When Sr2YLuAg2Se6 (#8) is calculated with r²SCAN, the harmonic average of the effective mass of holes over crystal directions is 0.400 m_e, the Γ-point frequency of the computational cell's topmost phonon branch is 200.1 1/cm and the ΔH_mix relative to SrYAgSe3 (C2/m) and SrLuAgSe3 (C2/m) is 0.067 meV/atom. When Y6Zn3AlGa2 (#71) (+3.6% uniaxial strain along [001], other dimensions held) is calculated with r2SCAN+D3(BJ)-ATM, the N(E) within ~0.4 eV of EF is 0.569 states/eV per atom, the ΔE vs. the undeformed cell is 11.88 meV/atom and the uniaxial stress (tension positive) is 4.540 GPa.